Computed values

Within DFT (PBEsol), Ir7Al [I4/mmm] is found to have a volume of 14.0 Å³ per atom.
BaSrFe2O6 [P4/mmm] (+4.5% shear strain between [001] and [100]) was studied in HSE06 hybrid DFT, where its net moment equals 0.80 μB per atom.
HfPdNiAl [F-43m] was studied in r2SCAN meta-GGA, where its bulk modulus equals 171 GPa.
Within HSE06+D3, Ga2ScB3N6 [P-62m] (remark: doubtful) is found to have a hole mass (harmonic mean over directions) of 1.012 m_e.
FeSi5 [I4/mcm] (-3% biaxial strain in the (001) plane) was studied in HSE06 hybrid DFT, where its computed band gap equals 0.00 eV.
Mg2Cd5Se2Te5 [R3m] was studied in HSE06 hybrid DFT, where its computed band gap equals 1.33 eV.
Within DFT (PBEsol), Fe3Co4Ni5 [Pmm2] (+0.5% biaxial strain in the (001) plane) is found to have a density of states within about 0.4 eV of the Fermi level of 0.920 states/eV per atom, a spin polarisation near the Fermi level of -41.10 %, a largest spin moment on one atom of 2.690 μB, an energy relative to the unstrained cell of 0.423 meV/atom and a mean in-plane stress, positive in tension of 1.395 GPa.
Within r2SCAN meta-GGA, PdAuAl2 [P-3m1] is found to have an energy of formation of -0.50 eV per atom.
Within r2SCAN meta-GGA, LaLuV2O8 [I-4m2] (-0.8% biaxial strain in the (100) plane) is found to have a volume of 13.8 Å³ per atom.
InAlAs2 [P3m1] was studied in DFT-LDA, where its energy of formation equals -0.32 eV per atom.
W2N3Br3 [Pm] was studied in OFR2 (remark: doubtful: it includes the strain energy of another functional's geometry), where its energy of formation equals -0.34 eV per atom.
Hf3ZrS5Te3 [P3m1] (+0.8% biaxial strain in the (0001) plane) was studied in rev-vdW-DF2, where its volume equals 25.2 Å³ per atom.